Calculated properties

When interstitial H near the interface of SiO2 on the polar faces of 4H-SiC (model 3) (2.4 Å into the amorphous SiO2 from interface 2, the C face, (000-1), of 4H-SiC against SiO2, bonded to 1 O at charge +1, bonded to 1 O at charge -1) is calculated with HSE (remark: one site in one model; its rebonding leaves an atom further out short of a bond; involves a charge that breaks a bond of the interface's own; the H stays a proton, with its electrons on the stack's own atoms; this method missed its lab check), the C-13 A_iso for the atom with the most unpaired spin in the 0 charge state is 105.4 MHz.